RPBE ΔSCF on r2SCAN+rVV10 geometries gives a C atom (bonded to 3 H and N; one of 6 alike) of intact adsorbed Al(NMe2)3 on clean (111) surface of rhodium (coverage 1.01 × 10¹⁴ cm⁻²) (remark: not checked against measurements) a core-level C 1s binding-energy shift (relative to C bonded to 3 H and N in gaseous Al(NMe2)3, after adding the adsorbate-free surface's work function) of -0.67 eV.
r2SCAN with half a core hole predicts that the O atom (of those within 4 Å) whose 1s level changes most at an O vacancy (charge 0) in amorphous In-Ga-O with In:Ga = 1:5 (remark: such values missed their lab check; a learned potential made the glass; some sites include a lasting rearrangement of the glass) has a scatter (1σ) of the shift of the centroid of the O K-edge absorption (over 32 sites) of 0.28 eV, a shift of the centroid of the O K-edge absorption (relative to the same atom without the defect, mean over the 4 sites where it's bonded to 2 Ga) of -0.21 eV, a shift of the centroid of the O K-edge absorption (relative to the same atom without the defect, mean over the 15 sites where it's bonded to 3 Ga) of -0.10 eV and a shift of the centroid of the O K-edge absorption (relative to the same atom without the defect, mean over the 11 sites where it's bonded to 1 In and 2 Ga) of -0.08 eV.
DD-PBE0 on HSE06 geometries gives Sc on Hf's site next to Sn on Hf's site in monoclinic HfO2 (P21/c) (charge 0, spin 1/2, about C1 symmetry, nucleus: Hf with 7 O at 2.04 to 2.23 Å, 2.23 Å from the atom with the most spin) a net spin on the atom (in its Voronoi cell) of -0.012 electrons.
optB88-vdW//rev-vdW-DF2 predicts that Si2Cl6 adsorbed on the N(CH3)2-precovered, Si-terminated C54-TiSi2(111) surface (3.7 N(CH3)2/nm²) (1.36 nm² of surface per periodic cell) (remark: the same calculation in rev-vdW-DF2 missed its lab check on clean surfaces) has an adsorption energy (negative if bound) of -0.69 eV and a change in adsorption energy from the clean surface (positive if weaker) of -0.04 eV.
RPBE on rescaled r2SCAN geometries predicts that P at a vacancy trap on the Ti sublattice of TiSi (Pnma) (P coordinated by 2 Si and 6 Ti, one Si displaced from its own site onto the Ti sublattice, vacancy formation energy included, P supplied by PH3 with H2 released, removed Ti referenced to elemental Ti) (remark: not checked against measurements) has a solution energy (without zero-point energy) of 3.42 eV and a solution energy (with zero-point energy from r2SCAN) of 3.25 eV.
r²SCAN gives an additional F atom in a-W2C (ZPE-uncorrected, 2.05, 2.05 and 2.06 Å from nearby tungsten atoms, at the highest TS of one cell's lowest-barrier percolating path) (remark: not checked against measurements; an unconverged hop may be higher; for H in metallic glasses such barriers are mostly above the measured ones; a learned potential made the glass) an activation energy of permeation (per atom, from F2 gas) of 0.75 eV.
harmonic transition-state theory on RPBE//rev-vdW-DF2 gives the reaction N2H4* → 2 NH2* on Ir(111) precovered with 7.8 Cl per nm² (1.03 nm² cell) (remark: the search may have missed a lower arrangement of the layer; any barrier to entering the layer is left out; the saddle is mainly another motion than the bond's breaking) a log10 of the reaction probability per collision from the gas (300 °C, if the layer doesn't block it) of -5.4.
RPBE//r2SCAN+rVV10 predicts that the reaction N-H* + TiCp(NMe2)3 → N-Ti(C5H5)(NMe2)2* + HNMe2 (first ligand exchange) on β-Si3N4(0001) (NH2: 6.0/nm², NH: 6.0/nm²) (calculated in a cell of 1.50 square nanometers) (remark: not checked against measurements) has an adsorption energy before reaction (negative if bound) of 0.56 eV, a reaction energy (from the separated reactants to the separated products) of 1.23 eV, a reaction energy (from the separated reactants to the separated products, at the best site found) of 0.97 eV and a reaction energy (from the separated reactants to the adsorbed products, before desorption) of 2.99 eV.
PBEsol on HSE06 geometries predicts that C on O's site next to Li on Ga's site in beta-Ga2O3 (C2/m) (charge +1, spin 1/2, on the Ga site with 6 O at a mean 2.00 Å and the O site with 4 Ga at a mean 2.01 Å, about Cs symmetry) (remark: this charge is never the stable one) has a net spin on all the C atoms of 0.53 electrons, a net spin on all the Ga atoms of 0.12 electrons, a net spin on all the Li atoms of 0.05 electrons and a net spin on all the O atoms of 0.30 electrons.
LAK on r2SCAN geometries gives an O atom (bonded to 2 In and 2 Zn; 3.34 Å from the defect) at an O vacancy with one H 2.2 Å away (charge -1; as H on metal; the missing O was bonded to 2 In and 2 Ga; the metals nearest to the vacant site are In at 1.5 Å, Zn at 1.7 Å, In at 2.3 Å, Ga at 2.8 Å and Ga at 3.7 Å) in In-Ga-Zn oxide (amorphous, 4:2:3 metal atomic ratio) (remark: such values missed their lab check; a learned potential made the glass; metals trap two of the electrons, and in HSE06 such forms are almost never as stable as charge +1) a quadrupole coupling C_Q of ¹⁷O of -1.53 MHz.
LC-ωPBE-D3(BJ)/SMD//B3LYP-D4 predicts that the rupture of the Si–N linkage upon H2PO4⁻ attack on Si(OH)3–NHSi(OH)3 (a molecular model of silicon nitride) in aqueous media (microsolvated by 3 extra waters, 1 mol/L etchant, associative route) (remark: this method missed its lab check; the change with temperature is unreliable; ωB97M-V's Si-N barriers are far below those from measured etch rates) has a log10 of the Eyring rate per bond in s⁻¹ (80 °C, 1 mol/L of etchant) of 4.2 and a log10 of the Eyring rate per bond in s⁻¹ (160 °C, 1 mol/L of etchant) of 3.7.
r2SCAN+rVV10 gives the reaction In-O + H2 → In-H + H-O of one molecule with one In-O bond in amorphous-phase InGaZnO4 (one representative 2.18 Å In–O bond, attacked In bonded to 5 O, leaving O bonded to 1 Ga, 1 Zn and 1 In at 114° and 126° to the bond) (remark: barely checked against measurements; a learned potential made the glass; probably about 0.2 eV too low, to judge by coupled cluster on molecules; the search is unsure in glasses with a metal; reducing the cations instead may be far more favourable) a transition-state energy (relative to the free gas and the empty glass) of 1.64 eV and an activation barrier (from the molecule's lowest state beside the bond) of 0.48 eV.
HISS predicts that one Cl atom replacing one O atom in amorphous In-Ga-Zn oxide (In:Ga:Zn atomic ratio 1:4:1) (site-averaged value) (remark: a learned potential made the glass; not checked against measurements; some of its traps are shallow in r2SCAN, and may ionise in a larger cell) has a transition level below conduction band (+1/-1) of -0.25 eV.
r²SCAN predicts that a boron dopant on a gallium site complexed with a cadmium dopant on a gallium site in GaN (charge -1, C1 symmetry, local vibrational mode: the 3rd highest of 7) (remark: may lie within the host's longitudinal optical band) has a harmonic wavenumber of 757 cm-1 and a harmonic wavenumber (¹⁰B in place of ¹¹B at the defect's B) of 766 cm-1.
transition-state theory on r2SCAN+rVV10 predicts that an individual W ad-atom on W(110) whose topmost layer has one in four atoms replaced by Zr (remark: not checked against measurements; the added element's arrangement is assumed) has a rate per path of hopping in the easiest direction (25 °C) of 7.2e-31 s⁻¹, a rate per path of hopping in the easiest direction (100 °C) of 2.8e-22 s⁻¹, a rate per path of hopping in the easiest direction (250 °C) of 1.7e-12 s⁻¹ and a rate per path of hopping in the easiest direction (400 °C) of 4.5e-07 s⁻¹.
RPBE//rev-vdW-DF2 gives Si3H8* dissociation to SiH3SiH2SiH2* + H* on the Ni/Si termination of NiSi(111), Cp-precovered at 1.9 nm⁻² (1.54 nm² of surface per periodic cell) (remark: getting through the layer probably has a higher barrier; the clean surface's cell may differ in width) an energy of the transition state less that on the clean surface, both relative to the gas of 0.24 eV.
rev-vdW-DF2//r2SCAN+rVV10 predicts that the removal of one surface atom as GaCl3(g) on In0.5Ga0.5As(110) slab, initially bare, with Cl surface coverage of 16.5 atoms per square nanometre (simulation cell with a 1.46 nm² cross-section parallel to the surface) (remark: not checked against measurements; a rebuilt layer, which a real surface needn't reach; an upper bound; the alloy is an ordered stand-in) has a removal energy (at the easiest site found, with any ligands taken from the surface) of 0.71 eV.
TASK predicts that O-deficient site (V_O) with 2 H added, close to the a-La2O3/a-SiO2 interface (6.0 Å from interface 1 on the amorphous SiO2 side) (remark: one site in one model; one charge is only metastable; the same calculation in HSE06 missed its lab check) has a transition level above valence band of amorphous La2O3 (+1/0) of -1.94 eV.
r2SCAN on HSE06 geometries gives a nitrogen dopant on an oxygen site complexed with a nitrogen dopant on an oxygen site in A-La2O3 (charge +1, spin 1/2, on the O site with 6 La at a mean 2.73 Å and the O site with 4 La at a mean 2.39 Å, about Cs symmetry, nucleus: La with 6 O at 2.33 to 2.86 Å and 2 N at 2.50 to 2.94 Å, 2.94 Å from the atom with the most spin) (remark: this charge is never the stable one; the isotropic part lacks core polarization) an isotropic ¹³⁹La hyperfine coupling a of 31.2 MHz and an axial ¹³⁹La hyperfine coupling b (A∥ = a + 2b) of 14.6 MHz.
r2SCAN on r2SCAN+rVV10 geometries predicts that a surface O atom (bonded to 2 Ru, and to Si of the adsorbate; 0.5 Å above the adsorbate-free surface's top heavy atom) beside intact adsorbed SiF2 on Ru(0001)-p(2×2)-O (θ = 1/4, hcp sites) (coverage 0.99 × 10¹⁴ cm⁻²) (remark: a bond of the surface opens) has a Bader charge of O (ground state) of -1.28 e and a Bader charge of O (with the core hole, counting its charge) of -0.86 e.
HSE06 on r2SCAN geometries predicts that a Zn atom (bonded to 4 O; 3.82 Å from the defect) at interstitial H (charge -1; as a hydroxyl; nearest metals Ga at 2.4 Å, Zn at 2.5 Å, Zn at 2.5 Å, Zn at 2.7 Å and Zn at 2.7 Å) in amorphous Ga-Zn-O with Ga:Zn = 1:2 (remark: such values missed their lab check; a learned potential made the glass; metals trap two of the electrons, and in HSE06 such forms are almost never as stable as charge +1; includes a lasting rearrangement of the glass) has a quadrupole coupling C_Q of ⁶⁷Zn of -17.0 MHz.
r²SCAN gives a lanthanum dopant on a silicon site in Si2CN4 (Aea2) (remark: this charge state isn't settled) a Bader charge of the La atom (defect charge +3) of 2.12 e, a Bader charge of the La atom (defect charge -1) of 2.08 e and a Bader charge of the La atom (defect charge -3) of 2.00 e.
ωB97X-D3(BJ) gives gas-phase abstraction from Hf(CH3O)4 by atomic chlorine to form Hf(CH3O)3(HCHO) and HCl a C-H distance (reacting bond in the first reactant) of 1.10 Å, a C-H Mayer bond order (reacting bond in the first reactant) of 0.98, a Hirshfeld charge on the Hf in the first reactant of 0.88 e and a Hirshfeld charge on the C at the reaction site in the first reactant of -0.03 e.
LC-ωPBE-D3(BJ)/SMD//B3LYP-D4 gives the aqueous cleavage of the Ti-N bond of Ti(OH)3-NHTi(OH)3 (a cluster model of the oxidised surface of a nitride of Ti) by HF2⁻ with NH4⁺ (route starting with metal binding of the new group, in 1 M pre-associated etchant with 3 extra explicit solvent waters) (remark: this method missed its lab check; the change with temperature is unreliable; rough, as its top isn't a saddle; the metal has fewer neighbors than in many solids, so may react far more easily than its film; the metal may hold too few waters; ωB97M-V's barriers on metals are below measured ones; forms with a further bridge, which can be much lower, were left out) a log10 of the Eyring rate per bond in s⁻¹ (80 °C, 1 mol/L of preassociated etchant) of 8.5.
r²SCAN predicts that a Si dangling bond (backed by three Si, a centre of the Pb family) near the interface of SiO2 on biaxially strained Si0.75Ge0.25(110) (in-plane lattice constant of Si) (0.9 Å into the Si0.75Ge0.25 from interface 1, total charge 0, reaction: Si• + NH3 → Si-NH2 + H) (remark: one path at one site in one model; the bonds that change differ from those named; the released atom ends up bonded, not free; the products have a lower arrangement; only H's modes are counted; not checked against measurements) has a zero-point correction to the forward barrier (with hydrogen) of -0.242 eV, a zero-point correction to the forward barrier (with deuterium) of -0.171 eV, a zero-point correction to the reverse barrier (with hydrogen) of -0.056 eV, a zero-point correction to the reverse barrier (with deuterium) of -0.040 eV, a zero-point correction to the reaction energy (with hydrogen) of -0.186 eV and a zero-point correction to the reaction energy (with deuterium) of -0.131 eV.
rev-vdW-DF2 predicts that the band of the Si-O stretch of OH bonded to Si (mixed with the motion of the slab's own bonds; the higher in wavenumber of 2 such; 3 modes per cell) at the reacting site after the step O-MoCl4* + BEt3 → O-MoEtCl3* + BEt2Cl (earlier: MoCl5 binds at O-H and loses Cl as HCl) on hydroxylated α-cristobalite SiO2(101) (single silanols, 4.9 OH/nm²) (cell covering 1.6 square nanometres) (remark: the product may have lower forms) has a mean length of the stretching bonds of 1.634 Å.
LAK on r2SCAN geometries predicts that an In atom (bonded to 6 O; 3.93 Å from the defect) at an O vacancy (charge +2; the missing O was bonded to 3 In and 1 Ga; nearest metals In at 2.0 Å, In at 2.0 Å, Ga at 2.2 Å, In at 2.6 Å and Ga at 3.7 Å) in amorphous In-Ga-O with In:Ga = 3:1 (remark: such values missed their lab check, which had only other elements; a learned potential made the glass) has a quadrupole coupling C_Q of ¹¹⁵In of 134 MHz.
r2SCAN+rVV10 predicts that the short-circuited Cu/PbZr0.5Ti0.5O3/Cu heterostructure (tetragonal P4mm film, all layers (001)-oriented) (16 cation planes thick, ending in (Zr,Ti)O2 below and PbO above, ordered alloy, fcc Cu strained to fit the film, single domain, polarized away from the top interface, at the interface that the polarization points toward) (remark: not checked against measurements; an interface reacted) has a distance from the film's outermost cations to the electrode's first plane of 2.37 Å, a buckling of the electrode's first plane of 0.28 Å, a Bader charge of the nearer half of the electrode of -1.52 e/nm², a mean Bader charge of the film's outermost O of -1.27 e and a greatest height of the film's O beyond its outermost cations of -0.34 Å.
LAK on r2SCAN geometries predicts that an O atom (bonded to 1 In and 2 Zn; 3.53 Å from the defect) at an O vacancy (charge 0; the missing O was bonded to 2 In, 1 Ga and 1 Zn; nearest metals Ga at 1.6 Å, In at 1.9 Å, Zn at 2.3 Å, In at 2.7 Å and Ga at 3.0 Å) in In-Ga-Zn oxide (amorphous, 1:1:2 metal atomic ratio) (remark: such values missed their lab check; a learned potential made the glass; includes a lasting rearrangement of the glass) has a quadrupole coupling C_Q of ¹⁷O of 3.89 MHz.
r2SCAN+rVV10//rev-vdW-DF2 gives the reaction Co(EtCp)2* → Co(EtCp)* + (EtCp)* on Si-terminated CoSi2(111) precovered with 5.4 Cl per nm² (1.49 nm² cell) (remark: the same calculation in rev-vdW-DF2 missed its lab check on clean surfaces' barriers; the saddle has no imaginary mode on a rigid slab; DFT didn't follow the whole path; the saddle is mainly another motion than the bond's breaking; the clean surface's value is doubtful) an energy of the transition state less that on the clean surface, both relative to the gas of -0.28 eV.
r2SCAN+rVV10 predicts that the reaction C=C + HCl → C(Cl)-CH of one molecule with one C=C bond in hydrogenated amorphous carbon (a-C:H) with 36% H (modelled as C96H54) (at one 1.34 Å bond picked for a low transition state, with the attacked C bonded to 3 C, and the double bond's other C to 1 H and 2 C at angles of 110° and 126° to the bond, with the molecule beside it, before it reacts) (remark: the glass is a bond-switching model) has a distance from the attacked C to the double bond's other C of 1.35 Å, a distance from the attacked C to the molecule's Cl of 3.21 Å, a distance from the molecule's Cl to the transferred H of 1.32 Å and a distance from the double bond's other C to the transferred H of 2.07 Å.
binary-encounter-Bethe (BEB) theory on G0W0 levels//ωB97X-D3(BJ) predicts that gaseous MoF5(hmds) (name: (bis(trimethylsilyl)amido)pentafluoromolybdenum) (remark: not checked against measurements) has an electron-impact ionization rate coefficient (Maxwellian electrons, kT = 2 eV) of 3.8e-16 m³/s, an electron-impact ionization rate coefficient (Maxwellian electrons, kT = 3 eV) of 4.2e-15 m³/s, an electron-impact ionization rate coefficient (Maxwellian electrons, kT = 5 eV) of 3.4e-14 m³/s and an electron-impact ionization rate coefficient (Maxwellian electrons, kT = 10 eV) of 2.1e-13 m³/s.